* the gas-phase protolysis Rh(C2H4)2Cp + CH3OH → Rh(C2H4)2(CH3O) + CpH: PBE0-D3(BJ)//ωB97X-D3(BJ) (remark: the same calculation in ωB97M-V missed its lab check on activation energies; the saddle lies below the separated products) enthalpy of activation at 298 K (singlet pathway, from separated reactants) 118.4 kJ mol⁻¹
* the gas-phase reaction SnMe(NMe2)3 + HF → SnF(NMe2)3 + CH4: CCSD(T)//PBE0-D3(BJ) (remark: not checked against measurements; the barrier from the reactants' complex may be much higher) one-step activation enthalpy at 298 K relative to the separated reactants 96.1 kJ mol⁻¹
* gas-phase reaction Al(CH3CH(CH2)CH3)3 → AlH(CH3CH(CH2)CH3)2 + CH3C(CH2)CH3: CCSD(T)//PBE0-D3(BJ) (remark: the same calculation in ωB97M-V missed its lab check on main-group barriers) activation enthalpy at 298 K (one step) 109.6 kJ mol⁻¹
* gas-phase reaction SiH3(StBu) → SiH3(SH) + Me2C=CH2: ωB97M(2)//PBE0-D3(BJ) (remark: not checked against measurements) enthalpy of activation at 298 K (one step) 231.2 kJ mol⁻¹
* protonolysis reaction Zn(C₂H₅)₂ + HN(CH₃)₂ → Zn(N(CH₃)₂)(C₂H₅) + C₂H₆ in the gas phase: PW6B95-D3(BJ)//ωB97X-D3(BJ) (remark: the same calculation in ωB97M-V missed its lab check on activation energies) enthalpy of activation at 298 K (singlet pathway, from separated reactants) 92.6 kJ mol⁻¹
* gas-phase reaction Hf(CH3O)3Cp + SiH3NHSiH3 → Hf(N(SiH3)2)(CH3O)2Cp + CH3OH, second reactant: a molecular model of an imide bridge; surface modeled: silicon nitride: ωB97M-V//ωB97X-D3(BJ) (remark: not checked against measurements; the saddle lies below the separated products) enthalpy of activation at 298 K (singlet pathway, from separated reactants) 19.2 kJ mol⁻¹
* gas-phase ligand-exchange reaction AlH(CH₃)₂ + SiCl₄ → AlH(CH₃)Cl + SiCl₃CH₃: r2SCAN-D4//ωB97X-D3(BJ) (remark: not checked against measurements) enthalpy of activation at 298 K (singlet pathway, from separated reactants) 71.7 kJ mol⁻¹
* gas-phase reaction Sn(NMe2)4 + HF → SnF(NMe2)3 + HNMe2: CCSD(T)//PBE0-D3(BJ) (remark: not checked against measurements; the reactants first form a complex; the barrier from the reactants' complex may be much higher) one-step activation enthalpy at 298 K relative to the separated reactants -48.4 kJ mol⁻¹
* gas-phase reaction Al(CH₃)₃ + HCOOH → Al(HCOO)(CH₃)₂ + CH₄: r2SCAN-D4//ωB97X-D3(BJ) (remark: the same calculation in ωB97M-V missed its lab check on activation energies) enthalpy of activation at 298 K (singlet pathway, from separated reactants) -95.2 kJ mol⁻¹
* the gas-phase reaction PMe3 + H2O → PMe2(OH) + CH4: ωB97M-V//PBE0-D3(BJ) (remark: not checked against measurements; the barrier from the reactants' complex may be much higher) one-step activation enthalpy at 298 K relative to the separated reactants 293.3 kJ mol⁻¹, activation Gibbs energy ΔG‡ at 298 K and 1 bar for a single step, with separated reactants as the zero of energy 334 kJ mol⁻¹, activation Gibbs energy ΔG‡ at 500 K and 1 bar for a single step, with separated reactants as the zero of energy 362 kJ mol⁻¹, activation Gibbs energy ΔG‡ at 700 K and 1 bar for a single step, with separated reactants as the zero of energy 389 kJ mol⁻¹
* gas-phase reaction W(NEt2)6 → W(NHEt)(NEt2)5 + C2H4: ωB97M-V//PBE0-D3(BJ) (remark: not checked against measurements) enthalpy of activation at 298 K (one step) 272.2 kJ mol⁻¹, activation Gibbs energy ΔG‡ at 298 K and 1 bar for a single step 274 kJ mol⁻¹, activation Gibbs energy ΔG‡ at 500 K and 1 bar for a single step 272 kJ mol⁻¹, activation Gibbs energy ΔG‡ at 700 K and 1 bar for a single step 270 kJ mol⁻¹
* gas-phase reaction InH2(NH2) → InH + NH3: ωB97M(2)//PBE0-D3(BJ) (remark: not checked against measurements) enthalpy of activation at 298 K (one step) 217.6 kJ mol⁻¹
* gas-phase reaction InH2F → InH + HF: ωB97M(2)//PBE0-D3(BJ) (remark: not checked against measurements) enthalpy of activation at 298 K (one step) 182.3 kJ mol⁻¹
* the gas-phase ligand exchange Si(OCH3)4 + BH3 → SiH(OCH3)3 + BH2OCH3: r2SCAN-D4//ωB97X-D3(BJ) (remark: not checked against measurements) enthalpy of activation at 298 K (singlet pathway, from separated reactants) -5.1 kJ mol⁻¹
* gas-phase reaction Ge(OMe)2 → GeH(OMe) + HCHO: ωB97M-V//PBE0-D3(BJ) (remark: not checked against measurements; the saddle lies below the separated products) enthalpy of activation at 298 K (one step) 168.7 kJ mol⁻¹, activation Gibbs energy ΔG‡ at 298 K and 1 bar for a single step 169 kJ mol⁻¹, activation Gibbs energy ΔG‡ at 500 K and 1 bar for a single step 168 kJ mol⁻¹, activation Gibbs energy ΔG‡ at 700 K and 1 bar for a single step 168 kJ mol⁻¹
* gas-phase reaction Hf(CH3)2Cp2 + SiH(NH2)3 → HfH(CH3)Cp2 + Si(CH3)(NH2)3, second reactant: a molecular model of a hydride on nitride; surface modeled: silicon nitride: r2SCAN-D4//ωB97X-D3(BJ) (remark: not checked against measurements) enthalpy of activation at 298 K (singlet pathway, from separated reactants) 67.8 kJ mol⁻¹
* gas-phase reaction Zr(NiPr2)4 → Zr(NHiPr)(NiPr2)3 + propene: ωB97M-V//PBE0-D3(BJ) (remark: not checked against measurements) enthalpy of activation at 298 K (one step) 269.9 kJ mol⁻¹, activation Gibbs energy ΔG‡ at 298 K and 1 bar for a single step 272 kJ mol⁻¹, activation Gibbs energy ΔG‡ at 500 K and 1 bar for a single step 273 kJ mol⁻¹, activation Gibbs energy ΔG‡ at 700 K and 1 bar for a single step 274 kJ mol⁻¹
* gas-phase reaction SiEt4 + H2S → SiEt3(SH) + C2H6: CCSD(T)//PBE0-D3(BJ) (remark: not checked against measurements; the barrier from the reactants' complex may be much higher) one-step activation enthalpy at 298 K relative to the separated reactants 212.4 kJ mol⁻¹
* gas-phase oxidative addition Ru(CH3)Cp(CO) + NH3 → RuH(CH3)(NH2)Cp(CO): ωB97M-V//ωB97X-D3(BJ) (remark: this method missed its lab check on activation energies) enthalpy of activation at 298 K (singlet pathway, from separated reactants) 45.4 kJ mol⁻¹
* gas-phase reaction Al(CH3CH(CH2)CH3)2(iPr-amd) → AlH(CH3CH(CH2)CH3)(iPr-amd) + CH3C(CH2)CH3, iPr-amd: N,N'-diisopropylacetamidinate: ωB97M-V//PBE0-D3(BJ) (remark: this method missed its lab check on main-group barriers) activation enthalpy at 298 K (one step) 186.3 kJ mol⁻¹
* gas-phase reaction HfCl3(NEt2) → HfCl3(NHEt) + C2H4: ωB97M-V//PBE0-D3(BJ) (remark: not checked against measurements) enthalpy of activation at 298 K (one step) 324.3 kJ mol⁻¹, activation Gibbs energy ΔG‡ at 298 K and 1 bar for a single step 324 kJ mol⁻¹, activation Gibbs energy ΔG‡ at 500 K and 1 bar for a single step 324 kJ mol⁻¹, activation Gibbs energy ΔG‡ at 700 K and 1 bar for a single step 324 kJ mol⁻¹
* gas-phase reaction RuCl3 + H2 → RuHCl2 + HCl: CCSD(T)//PBE0-D3(BJ) (remark: not checked against measurements; the program warned about an electronic state; oxidative addition wasn't searched) one-step activation enthalpy at 298 K relative to the separated reactants 28.8 kJ mol⁻¹
* gas-phase protolysis Mo(CH2CHCH2)Cp(CO)2 + HCOOH → Mo(CH2CHCH2)(HCOO)(CO)2 + CpH: PBE0-D3(BJ)//ωB97X-D3(BJ) (remark: the same calculation in ωB97M-V missed its lab check on activation energies; part of the path wasn't followed, so the barrier may be higher) enthalpy of activation at 298 K (singlet pathway, from separated reactants) 142.1 kJ mol⁻¹
* gas-phase reaction Ga(tBu)3 → GaH(tBu)2 + Me2C=CH2: ωB97M-V//PBE0-D3(BJ) (remark: this method missed its lab check) enthalpy of activation at 298 K (one step) 145.7 kJ mol⁻¹, activation Gibbs energy ΔG‡ at 298 K and 1 bar for a single step 145 kJ mol⁻¹, activation Gibbs energy ΔG‡ at 500 K and 1 bar for a single step 144 kJ mol⁻¹, activation Gibbs energy ΔG‡ at 700 K and 1 bar for a single step 144 kJ mol⁻¹